AgPb (Pm-3m), (110) surface, 15.5 Å film / GGA-PBEsol / DOS near EF (about ±0.2 eV): 0.465 states/eV per atom
CoCuSi2 (Pmn21), (100) surface, 12.0 Å film / PW91 / DOS near EF (about ±0.2 eV): 0.478 states/eV per atom
α-Sn / GGA-PBE (remark: doubtful) / DOS near EF (about ±0.2 eV): 0.048 states/eV per atom
In2Te3 (R-3m, No. 166), nanosheet, 1-layer slab / DFT-LDA / DOS near EF (about ±0.2 eV): 0.425 states/eV per atom
epsilon-Cu3Sn (Pmmn, No. 59), (100) face, 8.5 Å thick film / GGA-PBEsol (remark: doubtful) / DOS near EF (about ±0.2 eV): 0.286 states/eV per atom
Ru2Pt (Immm), (001) surface, 16.3 Å film / GGA-PBEsol / DOS near EF (about ±0.2 eV): 1.272 states/eV per atom
In2Bi (P6_3/mmc, No. 194) / PW91 / DOS near EF (about ±0.2 eV): 0.438 states/eV per atom
B11 TiAg (P4/nmm, No. 129) / DFT-LDA / DOS near EF (about ±0.2 eV): 0.501 states/eV per atom
HfZrCN (R3m, No. 160), (11-20) face, 9.7 Å thick film / GGA-PBE / DOS near EF (about ±0.2 eV): 0.373 states/eV per atom
ZrCoH3 (Cmcm, No. 63), (100) face, 5.3 Å thick film / DFT-LDA / DOS near EF (about ±0.2 eV): 0.505 states/eV per atom / spin polarization ratio near the Fermi energy: -24.47 % / maximum local spin moment: 0.733 μ_B
Ni3Sn2Sb2 (C2/m), (001) surface, 10.2 Å film / GGA-PBEsol / DOS near EF (about ±0.2 eV): 0.479 states/eV per atom
PdNi (R-3m), (10-10) surface, 5.4 Å film / GGA-PBEsol / DOS near EF (about ±0.2 eV): 1.682 states/eV per atom / spin polarization ratio near the Fermi energy: -75.93 % / maximum local spin moment: 0.962 μ_B
Pr (Fm-3m) / revPBE / DOS near EF (about ±0.2 eV): 6.014 states/eV per atom / avg. Fermi velocity vF: 1.511 10⁵ m/s / spin polarization ratio near the Fermi energy: 67.83 % / maximum local spin moment: 1.745 μ_B; vs lab value: Pr (α-dcph, P63/mmc): ordered moment = 0.36 μB (for Pr)
hcp Ag (P63/mmc), (0001) surface, 21.1 Å film / GGA-PBE / DOS near EF (about ±0.2 eV): 0.305 states/eV per atom
rock-salt HfN (Fm-3m) / optB88-vdW / DOS near EF (about ±0.2 eV): 0.309 states/eV per atom / avg. Fermi velocity vF: 10.85 10⁵ m/s
Li4Ag2InBi (R3m), (11-20) surface, 4.6 Å film / GGA-PBEsol / DOS near EF (about ±0.2 eV): 0.321 states/eV per atom
CuAuSn, (001)-oriented slab, ~13 Å thick, outermost Sn replaced by Si / AM05 (remark: doubtful) / DOS near EF (about ±0.2 eV): 0.325 states/eV per atom
1T-TaS2 (P-3m1, No. 164) / LDA+SOC / DOS near EF (about ±0.2 eV): 0.482 states/eV per atom / avg. Fermi velocity vF: 5.453 10⁵ m/s
TiSi, (100)-oriented slab, ~11 Å thick, outermost Ti replaced by Zr / revPBE (remark: doubtful) / DOS near EF (about ±0.2 eV): 0.566 states/eV per atom
CoCuAl (F-43m, No. 216), (110) face, 5.8 Å thick film / GGA-PBE (remark: doubtful) / DOS near EF (about ±0.2 eV): 0.842 states/eV per atom / spin polarization ratio near the Fermi energy: -47.22 % / maximum local spin moment: 1.376 μ_B
RuO2 (P42/mnm) / GGA-PBEsol / DOS near EF (about ±0.2 eV): 0.573 states/eV per atom
Sr2AgO4 (I4/mmm), (001) surface, 18.7 Å film / WC (remark: doubtful) / DOS near EF (about ±0.2 eV): 0.179 states/eV per atom
PdWO4 (Cmmm, No. 65) / DFT-LDA (remark: doubtful) / DOS near EF (about ±0.2 eV): 0.345 states/eV per atom
AgCuSn (I4/mmm, No. 139), (001) face, 19.2 Å thick film / GGA-PBE / DOS near EF (about ±0.2 eV): 0.328 states/eV per atom